Calculated properties

compound & system & functional & remark & result \\
\hline
As vacancy with added NH near the interface of Al2O3 on As-terminated In0.5Ga0.5As(001) & 1.1 Å into the In$_{0.5}$Ga$_{0.5}$As from its upper (001) interface with Al$_{2}$O$_{3}$, arsenic-terminated (interface 1) & HISS & one site in one model; a metastable level in HSE06; includes a wider rearrangement of the stack; the same calculation in HSE06 missed its lab check & Fermi level position above the In$_{0.5}$Ga$_{0.5}$As VBM where the stable charge state changes between 0 and -1 0.61 eV \\
gallium vacancy in the vicinity of the interface between a pseudomorphic In$_{0.5}$Ga$_{0.5}$As layer and InP(001) & d = 5.2 Å from interface 1 into In$_{0.5}$Ga$_{0.5}$As, NN: 4 As & TASK & one site in one model; the defect moves or rebonds away from this site; not converged with the cell's size; the same calculation in HSE06 missed its lab check & Fermi level position above the In$_{0.5}$Ga$_{0.5}$As VBM where the stable charge state changes between +1 and -3 0.43 eV \\